Calculated properties

Q: What does r2SCAN+rVV10 give for a Cl atom (in ClW; bonded to W) of reacted WCl5 (split into ClW (on Ta) and 4 × Cl (on Ta)) on adsorbate-free Ta(110) (coverage 0.81 × 10¹⁴ cm⁻²) (remark: other products may be lower)?
A: The d(Cl–W) is 2.28 Å and the height above the topmost non-hydrogen atom of the adsorbate-free surface is 3.9 Å.